pristine (010) surface of β-Ga₂O₃, ordered monolayer of the carboxylic acid C7H6O2 (R-COOH → RCOO* + H*, R = phenyl, H* on a surface anion); rev-vdW-DF2 (remark: this kind of calculation missed its lab check); packing density with the lowest energy per molecule (out of 1.46, 2.91 and 4.37) 1.46 molecules/nm²
adsorbed carbon atoms on the Al-terminated D0₂₃-ZrAl₃(110) surface, 1.47 nm² surface supercell; r²SCAN+rVV10//rev-vdW-DF2 (remark: not checked against measurements); mean formation energy per adsorbate (0.7 per nm², against CH4(g) and H2(g)) 2.17 eV
wurtzite BeO in #186, substitutional B impurity at the Be site neighboring the H interstitial, charge 0, atom: B with 1 H at 1.14 Å and 3 O at 1.51 to 1.52 Å, part of the defect; HSE06 ΔSCF on r²SCAN geometries (remark: such values missed their lab check, which had only other elements); core-level B 1s binding-energy shift (relative to B on Be's site at charge +1) -2.35 eV
zinc-blende BP, substitutional F impurity at the P site, charge state -1, 1 unpaired electron, off-center F, free-carrier scattering neglected, defect concentration 1×10²⁰ cm⁻³, T = 300 K, RTA; PBEsol (partly with r²SCAN force constants) + T-matrix and Boltzmann transport (remark: the same calculation in r2SCAN missed its lab check on dopants that give free carriers; leaves out scattering by the defect's spin or reorientation; from a small supercell, whose images affect the defect strongly); phonon frequency (below which 50% of the heat is carried) 2.6 THz; phonon mean free path (below which 50% of the heat is carried) 810 nm
HfAl₂O₅ glass, reaction Hf-O + NH3 → Hf-NH2 + H-O of one molecule with one Hf-O bond, at one representative 2.12 Å Hf–O bond, attacked Hf coordinated by 6 O, leaving O by 2 Al and 1 Hf at 117° and 132° to that bond; r²SCAN+rVV10 (remark: a learned potential made the glass; other bonds change too; the attacked bond doesn't fully break); zero-point correction to the transition-state energy (relative to the free gas and the empty glass) 0.11 eV; zero-point correction to the reaction energy (from the free gas and the empty glass) 0.13 eV
the reaction Rh(CH2CHCH2)(CO)2(g) + 3 HCOOH(g) → Rh(s) + 8 CO(g) + 11/2 H2(g); RPBE//rev-vdW-DF2 (remark: this method missed its lab check, putting depositions too far uphill); electronic reaction energy 7.62 eV; reaction free energy with each gas at 1 bar (200 °C) 0.05 eV; reaction free energy with each gas at 1 bar (300 °C) -1.22 eV; reaction free energy with each gas at 1 bar (400 °C) -2.50 eV
molecule of N₂ occupying an interstice in an amorphous oxide of Ga and Zn in the atomic ratio 1:2, vs. gas-phase N₂, Fermi level set to the CB edge; hybrid DFT (HSE06) (remark: a learned potential made the glass; not checked against measurements; without dispersion); standard deviation over sites beside voids of the formation energy (charge 0) 0.29 eV
CMo₂ in #60, In impurity, chemical potentials bounded by the elemental phases or spontaneous vacancy formation, competing compounds not considered; RPBE on r²SCAN geometries (remark: the same calculation in r2SCAN missed its lab check); equilibrium activation energy of diffusion by Mo vacancies, from its most stable site (Mo-rich) 4.87 eV; equilibrium activation energy of diffusion by Mo vacancies, from its most stable site (C-rich) 4.60 eV
bare Al(111), surface Al atom (bonded to 8 Al, and to W of the adsorbate; 0.1 Å below the adsorbate-free surface's top heavy atom) beside the adsorbed product of the step WCl4* → WCl3* + Cl* (earlier: WCl5 dissociates at its bond to Cl), coverage 0.91 per nm²; r²SCAN+rVV10 (remark: the product may have lower forms); shortest bond length Al-Al 2.56 Å; longest bond length Al-Al 3.02 Å; bond length Al-W (to the adsorbate) 2.56 Å
β-N₄Si₃ in #176, substitutional Ge impurity at the Si site neighboring a substitutional P impurity at the Si site, charge 0, spin 1/2, about C1 symmetry, nucleus: Ge with 4 N at 1.86 to 2.02 Å, part of the defect and with the most spin; PBEsol on HSE06 geometries (remark: this charge is never the stable one; the isotropic part lacks core polarization); isotropic ⁷³Ge hyperfine coupling a -648 MHz; axial ⁷³Ge hyperfine coupling b (A∥ = a + 2b) -9.38 MHz
H₂O₂(ads) → OOH(ads) + H(ads) on Me-amd-precovered (2.5 nm⁻²) Ir(111), 1.61 nm² cell, Me-amd: N,N'-dimethylacetamidinate; harmonic transition-state theory on rev-vdW-DF2 (remark: this method missed its lab check on clean surfaces' barriers; an adsorbed state may be short-lived); log10 of the backward rate constant in s⁻¹ (300 °C, per site at unit coverages) 8.7
amorphous InGaZnO4 (cooled at 270 K/ps), O atom (bonded to 2 In and 1 Zn; 2.98 Å from the defect) at an O vacancy with one H 3.5 Å away (charge -1; as H on metal; the missing O was bonded to 1 In and 3 Zn; the metals nearest to the vacant site are In at 1.6 Å, In at 1.8 Å, Zn at 2.0 Å, Zn at 3.6 Å and In at 3.9 Å); DFT (r2SCAN) (remark: such values missed their lab check; a learned potential made the glass; metals trap two of the electrons, and in HSE06 such forms are almost never as stable as charge +1; includes a lasting rearrangement of the glass); quadrupole coupling C_Q of ¹⁷O 3.96 MHz; field-gradient asymmetry η 0.41
H atom transfer from adsorbed CH₃NCH₂ to the Al-terminated Ni₂Al₃(101̄1) surface, leaving CH₃NCH*; rev-vdW-DF2; C-H distance in the transition state (breaking bond) 1.61 Å; magnitude of the transition state's imaginary frequency (rigid slab) 701 cm-1; net Bader charge on the adsorbate in the transition state -1.56 e; zero-point correction to the forward barrier -0.16 eV
Pca2_1-phase Hf₀.₅Zr₀.₅O₂(001) slab between two NbN(001) contacts held at the same potential, NaCl-type NbN strained onto a cation-ordered film of 8 cation planes, sharp-interface monodomain model, polarization relative to the cubic CaF₂-type structure; TASK on r²SCAN+rVV10 geometries (remark: the same calculation in HSE06 missed its lab check; the electrode is strained by up to 6.6%; the film became distorted at an interface); electron barrier (interface that the polarization points toward) 1.46 eV
Si₄O₅N₂ glass, reaction Si-N + HBr → Si-Br + H-N of one molecule with one Si-N bond, attack at Si bearing 2 O and 2 N, one 1.73 Å bond chosen as representative, leaving N attached to 3 Si with its other bonds 123° and 125° from it; r²SCAN+rVV10 (remark: a learned potential made the glass; rough, as the saddle's unstable mode wasn't resolved; the attacked bond doesn't fully break); zero-point correction to the transition-state energy (relative to the free gas and the empty glass) 0.04 eV
intralayer Nb interstitial in free-standing monolayer 2H-WS₂; rev-vdW-DF2 (remark: the same atoms are lower as another defect; such values missed their lab check); transition level above valence band (+1/0) 0.15 eV; transition level below conduction band (+1/0) 1.72 eV; transition level relative to the vacuum level (+1/0) -5.78 eV; transition level above valence band (0/-1) 1.10 eV; transition level below conduction band (0/-1) 0.76 eV; transition level relative to the vacuum level (0/-1) -4.83 eV
Si dangling bond (three O back bonds) near the SiO₂/Si(001) interface (model 3), 3.6 Å into the amorphous SiO2 from interface 2, total charge 0, reaction: Si• + HCl → Si-Cl + H; RPBE (remark: one path at one site in one model; not checked against measurements); reaction energy from separated reactants to separated products -0.04 eV
Al/W co-substituted HfO₂ (monoclinic, P21/c) with cation fractions of 12.5% and 6.25%, respectively, 0 GPa, Hf₂₆Al₄W₂O₆₄ quasirandom supercell, single configuration; r²SCAN+rVV10; density 9.495 g/cm³; effective polar phonon frequency 328 cm-1
TS1 structure on the aqueous-phase pathway for Sc–O scission of ScCl₂(H₂O)-OSc(OH)₂(H₂O) (a molecular model of Sc₂O₃) by the HF₂⁻ anion, 3 further explicit waters, etchant at 1 mol/L, a path on which the metal first binds the new group; at this point: Sc-F forms; ωB97M-V/SMD//B3LYP-D4; Sc-O Wiberg bond order (bond to the leaving group) 0.50; intrinsic atomic orbital charge on the central Sc 1.17 e; intrinsic atomic orbital charge on the leaving O -0.84 e; Sc-F Wiberg bond order (forming bond) 0.04
Si vacancy with 3 N in place of 3 C beside it near the interface of SiO2 on the polar faces of 4H-SiC, 3.2 Å into the 4H-SiC from its (0001) silicon-face interface with SiO₂ (interface 1); hybrid DFT (HSE06) (remark: one site in one model); net spin moment (charge state -1) 0.00 μB
(0001) LaF₃ surface, reaction La(PEt3)* + 3 F* → La vacancy + LaF3(PEt3)(g) at a top La atom (originally bonded to 9 F), surface unit cell of 1.33 nm²; HSE06-D3(BJ)//r²SCAN+rVV10 (remark: not checked against measurements); desorption energy of the etch product 6.08 eV
bilayer of SnSSe (Se-Sn-S from the bottom) on SnSSe (S-Sn-Se from the bottom) sliding from AbC AcB to AbC BaC stacking, site letters run upward through the stack, cations lowercase and anions uppercase; HSE06-D3(BJ) on r²SCAN+rVV10 geometries (remark: not checked against measurements); change in the electrostatic potential step (vacuum above minus below) -7.3 mV; switchable 2D polarization (half the magnitude of the change in the vertical dipole per area) 0.032 pC/m
breakdown of I2 already adsorbed on mixed aluminum/rhodium-terminated RhAl(110) into 2 adsorbed iodine atoms; rev-vdW-DF2 (remark: this method missed its lab check; no saddle, as the path falls straight to the products; a reactant or product has no intact minimum); energy of the proposed path's top relative to the gas-phase reactant -1.55 eV
clean TiN(100) slab, Co atom (bonded to 3 C and H, and to N of the surface) of intact adsorbed CoCp(CO)2, adsorbed at an areal density of 0.86/nm²; r²SCAN on r²SCAN+rVV10 geometries (remark: partly dissociated, with a bond stretched by over 18%); Bader charge of Co (ground state) 0.36 e; Bader charge of Co (with the core hole, counting its charge) 0.30 e; adsorbate's gain of Bader electrons with the core hole (which overstates the charge transfer) 0.80
hexagonal La₂O₃(0001) hydroxylated to 10.0 OH groups/nm², C atom (in C4H10Al; bonded to 3 H and C; one of 2 alike) of the adsorbed product of the step O-H* + AlEt3 → O-AlEt2* + C2H6, adsorbed at an areal density of 0.83/nm²; r²SCAN on r²SCAN+rVV10 geometries (remark: one of several forms of this termination; the surface is metastable, as it has a lower form; the product may have lower forms); Bader charge of C (ground state) 0.02 e; range of the initial-state C 1s shifts over the like atoms (highest less lowest) 0.19 eV
elementary step HCHO* → HCO* + H* over Ru(0001) in the presence of 1.3 adsorbed PhEt molecules per nm², 1.59 nm² cell, PhEt: ethylbenzene; rev-vdW-DF2 (remark: this method missed its lab check on clean surfaces' barriers; the clean surface's cell may differ in width); energy of the transition state less that on the clean surface, both relative to the gas -0.06 eV
gas-phase proton-transfer reaction Ti(OH)₂Br₂ + H₂O → Ti(OH)₃Br + HBr; transition-state theory with Eckart tunneling on CCSD(T)//ωB97X-D3(BJ) (remark: the same calculation in ωB97M-V missed its lab check on rates; its basis overbinds saddles with such heavy atoms, so the barrier is probably too low); log10 of the rate constant in cm³ molecule⁻¹ s⁻¹ (100 °C, high-pressure limit) -17.7; log10 of the rate constant in cm³ molecule⁻¹ s⁻¹ (200 °C, high-pressure limit) -16.8; log10 of the rate constant in cm³ molecule⁻¹ s⁻¹ (300 °C, high-pressure limit) -16.3; log10 of the rate constant in cm³ molecule⁻¹ s⁻¹ (400 °C, high-pressure limit) -15.8
interstitial In near the interface of amorphous HfO2 on amorphous InGaZn4O7, 6.8 Å into the amorphous InGaZn4O7 from interface 1, bonded to 5 O at charge +3; HISS (remark: one site in one model; shallow levels aren't counted; includes a wider rearrangement of the stack; the defect moves or rebonds away from this site); stable charge across the gap of amorphous InGaZn4O7 3 e
Cl-decorated V_O near the interface between the (100) face of orthorhombic HfO₂ and amorphous SiO₂, in orthorhombic HfO₂, 0.7 Å from interface 1; HISS (remark: one site in one model; a lower state of another sort isn't counted; not checked against measurements); passivation reaction energy (negative if exothermic) exchanging atoms with Cl2 molecules (Fermi level at mid-gap of orthorhombic HfO2) -0.50 eV; passivation reaction energy (negative if exothermic) from HCl, releasing 1/2 H2 (Fermi level at mid-gap of orthorhombic HfO2) 0.52 eV
shorted capacitor of monoclinic (P21/c) Hf0.5Zr0.5O2 (001) between Ni(001) electrodes, 8 cation planes thick, ordered alloy, clamped to the polar phase's lattice, twofold axis a along the polar phase's long axis, fcc Ni strained to fit the film, abrupt single-domain model; LDA on r²SCAN+rVV10 geometries (remark: the same calculation in HSE06 missed its lab check); electron barrier (mean of both interfaces) 1.02 eV; hole barrier (mean of both interfaces) 2.72 eV
indium zinc oxide (amorphous, 1 In per 1 Zn), 13 non-hydroxyl O atoms (those within 4 Å of the defect) at interstitial H (charge -1; as a hydroxyl; nearest metals In at 2.6 Å, Zn at 2.6 Å, In at 2.6 Å, In at 2.9 Å and Zn at 2.9 Å); DFT (r2SCAN) (remark: not checked against measurements; a learned potential made the glass; metals trap two of the electrons, and in HSE06 such forms are almost never as stable as charge +1; includes a lasting rearrangement of the glass; without the cell's charged background, about 0.2 eV higher per unit of positive charge); mean initial-state O 1s binding-energy shift (relative to the same atoms without the defect) 0.03 eV
gaseous GeF2I2, name: difluorodiiodogermane; binary-encounter-Bethe (BEB) theory on G0W0 levels//ωB97X-D3(BJ) (remark: not checked against measurements); total electron-impact ionization cross section at 12 eV 0.735 Å²; total electron-impact ionization cross section at 15 eV 2.86 Å²; total electron-impact ionization cross section at 20 eV 6.30 Å²; total electron-impact ionization cross section at 30 eV 10.9 Å²; total electron-impact ionization cross section at 50 eV 14.1 Å²; total electron-impact ionization cross section at 70 eV 14.6 Å²